Within TASK, an O vacancy with added N near the interface of amorphous HfO2 on monolayer MoS2 (1.1 Å deep in a-HfO2, measured from interface 1) (remark: one site in one model; one charge is only metastable; the same calculation in HSE06 missed its lab check) is found to have an ε(+1/-1) − E_VBM (monolayer MoS2) of 1.98 eV.